1. (101) surface of α-cristobalite SiO2 with 4.9 Q³ silanols/nm², band of the bend of OH bonded to Ru and Si (one mode per cell) at the reacting site before the step O-Ru(C5H5)* + HCOOH → O-Ru(O2CH)* + CpH (earlier: RuCp2 binds at O-H and loses Cp as CpH), 1.6 nm² cell: rev-vdW-DF2 (remark: such values missed their lab check in r2SCAN+rVV10) band position (harmonic approximation) 956 cm^-1